Simulation summary

- (101) surface of α-cristobalite SiO2 with 4.9 Q³ silanols/nm², band of the bend of CH bonded to two C and Hf (mixed with the C-C stretch of CH bonded to two C and Hf; the highest in wavenumber of 5 such; 2 modes per cell) at the reacting site after the step O-Hf(C5H5)(NMe2)(OH)* + H2O → O-Hf(C5H5)(OH)2* + HNMe2 (earlier: HfCp(NMe2)3 binds at O-H and loses NMe2 as HNMe2, then H2O replaces the grafted group's NMe2 with OH, releasing HNMe2), 1.6 nm² supercell: rev-vdW-DF2 (remark: not checked against measurements; the product may have lower forms) infrared intensity I⊥ (per cell, field perpendicular to the surface plane) 0.9 km/mol
- clean p(2×2)-reconstructed Si(100) surface with asymmetric dimers, band of the symmetric N-C stretch of CH3 bonded to N (the lower in wavenumber of 2 such; one mode per cell) at the reacting site after the step HfCp(NMe2)3 → Hf(C5H5)(NMe2)2* + NMe2*, 1.2 nm² supercell: rev-vdW-DF2 (remark: not checked against measurements; the product may have lower forms) infrared intensity I⊥ (per cell, field perpendicular to the surface plane) 3.6 km/mol
- a-InGaZnO4 surface at a coverage of 6.9 OH/nm², band of the O-H stretch of hydrogen-bonded OH bonded to Ga and In (the higher in wavenumber of 2 such; one mode per cell) at the reacting site before the step O-H* + O-SiH2(NEt2)* → (O)2SiH2* + HNEt2 (earlier: SiH2(NEt2)2 binds at O-H and loses NEt2 as HNEt2), 1.2 nm² supercell: rev-vdW-DF2 (remark: not checked against measurements; one small patch, and a learned potential made the glass) infrared intensity I⊥ (per cell, field perpendicular to the surface plane) 9.7 km/mol
- β-Si3N4(0001) with 6.0 NH2 and 6.0 NH per nm², band of the twist of CH2 bonded to two C (mixed with the rock of CH3 bonded to C; bend of CH bonded to two C and Ru; one mode per cell) at the reacting site after the step N-H* + Ru(EtCp)(dmpd) → N-Ru(EtCp)* + Hdmpd (dmpd = 2,4-dimethylpentadienyl), 1.5 nm² cell: PBEsol (remark: not checked against measurements; the product may have lower forms) infrared intensity I⊥ (per cell, field perpendicular to the surface plane) 1.1 km/mol
- bare Ru(0001), band of the symmetric stretch of H bonded to Ru and Si (mixed with the antisymmetric stretch of H bonded to Ru and Si; 2 modes per cell) at the reacting site after the step SiH3(NiPr2) → SiH3* + NiPr2*, 1.0 nm² cell: r2SCAN+rVV10 (remark: not checked against measurements; the product may have lower forms) infrared intensity I⊥ (per cell, field perpendicular to the surface plane) 10 km/mol
- a-Al2O3 surface at a coverage of 7.2 OH/nm², band of the O-H stretch of hydrogen-bonded OH bonded to two Al (the lower in wavenumber of 2 such; one mode per cell) at the reacting site after the step O-H* + HfCl4 → O-HfCl3* + HCl, 1.1 nm² supercell: PBEsol (remark: not checked against measurements; one small patch, and a learned potential made the glass; other bonds also changed, which the equation doesn't show; the product may have lower forms; rough, from few k-points) total in-plane IR intensity per cell (both components added) 2900 km/mol
- hydroxylated monoclinic HfO2(001), with 7.6 bridging OH per nm², band of the bend of OH bonded to two Hf (the 2nd highest in wavenumber of 3 such; one mode per cell) at the reacting site before the step O-H* + O-HfCl3* → (O)2HfCl2* + HCl (earlier: HfCl4 binds at O-H and loses Cl as HCl; one surface proton had also moved), 1.1 nm² cell: PBEsol (remark: not checked against measurements) infrared intensity I⊥ (per cell, field perpendicular to the surface plane) 0.8 km/mol
- clean Ir(111), band of the Hf-N stretch of N bonded to two C, Hf and Ir (mixed with the skeletal bend at N bonded to two C, Hf and Ir; one mode per cell) at the reacting site after the step Hf(NMe2)4 → Hf(NMe2)3* + NMe2*, 1.0 nm² supercell: PBEsol (remark: not checked against measurements; the product may have lower forms) infrared intensity I⊥ (per cell, field perpendicular to the surface plane) 0.7 km/mol